Formula & Functional & Remark & E$_{a}$ for hopping along the fast-diffusion direction [eV] \\
\hline
single Sn atom on pristine α-Al$_{2}$O$_{3}$(0001) & rev-vdW-DF2 & the same calculation in r2SCAN+rVV10 missed its lab check on barriers & 0.336 \\